DFT results

crystal; case; functional; remark; tensile (+) or compressive (−) surface stress along the cell's 5.08 Å axis [N/m]; τ⊥ (surface stress normal to the 5.08 Å cell edge, tension positive) [N/m]; magnitude of the shear component of the surface stress along the 5.08 Å axis [N/m]
substrate-free ZrO2 film 2 cation layers thick, cut parallel to the (001) plane of the tetragonal P42/nmc crystal; Miller indices referred to a 3.6 × 3.6 × 5.2 Å cell, 2 H2O adsorbed per 26 Å² surface cell on each side; r2SCAN+rVV10; "not checked against measurements; it may have no barrier to the lower form; only metastable"; -0.72; -2.06; 0.94